DFT results

With r2SCAN, we obtain for an O atom (bonded to 3 In and 1 Zn at 2.09 to 2.24 Å) in amorphous indium gallium zinc oxide with an atomic ratio of In:Ga:Zn = 2:3:1 (defect-free, melt-quenched sample 7) (remark: such values missed their lab check; a learned potential made the glass) a ¹⁷O quadrupolar coupling constant C_Q of -3.89 MHz and a quadrupole asymmetry parameter η of 0.35.
Calculations on an O atom (bonded to 3 In and 1 Zn; 2.79 Å from the defect) at an O vacancy (charge +2; the missing O was bonded to 4 In; nearest metals In at 2.1 Å, In at 2.3 Å, In at 2.5 Å, In at 2.6 Å and In at 3.3 Å) in amorphous indium-zinc oxide (2:1 In:Zn) with LAK on r2SCAN geometries (remark: such values missed their lab check; a learned potential made the glass) yield a ¹⁷O quadrupolar coupling constant C_Q of 2.84 MHz.
With r2SCAN, we obtain for an O atom (bonded to 1 In, 1 Ga and 1 Zn at 1.82 to 2.11 Å) in amorphous In-Ga-Zn oxide (In:Ga:Zn = 4:1:1) (defect-free, quenched sample 5) (remark: such values missed their lab check; a learned potential made the glass) a ¹⁷O quadrupolar coupling constant C_Q of 4.81 MHz and a quadrupole asymmetry parameter η of 0.45.
With r2SCAN, we obtain for an O atom (bonded to 3 Ga; 3.61 Å from the defect) at an O vacancy holding one H (charge +1; as H on metal; the missing O was bonded to 3 Ga; nearest metals Ga at 1.8 Å, Ga at 2.2 Å, Ga at 2.3 Å, Ga at 3.1 Å and Ga at 3.6 Å) in amorphous Ga2O3 (remark: such values missed their lab check; a learned potential made the glass) a ¹⁷O quadrupolar coupling constant C_Q of 4.83 MHz and a quadrupole asymmetry parameter η of 0.56.
Calculations on an O atom (bonded to 2 In and 1 Zn at 1.93 to 2.07 Å) in amorphous indium gallium zinc oxide with an atomic ratio of In:Ga:Zn = 1:1:2 (defect-free, melt-quenched sample 7) with r2SCAN (remark: such values missed their lab check; a learned potential made the glass) yield a ¹⁷O quadrupolar coupling constant C_Q of 3.67 MHz and a quadrupole asymmetry parameter η of 0.29.
Calculations on an O atom (bonded to 1 In and 2 Ga at 1.81 to 2.08 Å) in amorphous indium gallium zinc oxide with an atomic ratio of In:Ga:Zn = 1:4:1 (defect-free, melt-quenched sample 5) with HSE06 on r2SCAN geometries (remark: such values missed their lab check; a learned potential made the glass) yield a ¹⁷O quadrupolar coupling constant C_Q of 5.30 MHz.
With r2SCAN, we obtain for an O atom (bonded to 3 In and 1 Ga at 2.04 to 2.22 Å) in amorphous indium-gallium oxide (3:1 In:Ga) (defect-free, melt-quenched sample 5) (remark: such values missed their lab check; a learned potential made the glass) a ¹⁷O quadrupolar coupling constant C_Q of 2.69 MHz and a quadrupole asymmetry parameter η of 0.35.
With LAK on r2SCAN geometries, we obtain for an O atom (bonded to 2 In, 1 Ga and 1 Zn; 3.25 Å from the defect) at an O vacancy (charge 0; the missing O was bonded to 1 In and 3 Zn; nearest metals In at 1.8 Å, Zn at 1.9 Å, Zn at 2.1 Å, Zn at 2.7 Å and Zn at 3.7 Å) in amorphous indium gallium zinc oxide with an atomic ratio of In:Ga:Zn = 5:1:6 (remark: such values missed their lab check; a learned potential made the glass) a ¹⁷O quadrupolar coupling constant C_Q of 2.58 MHz.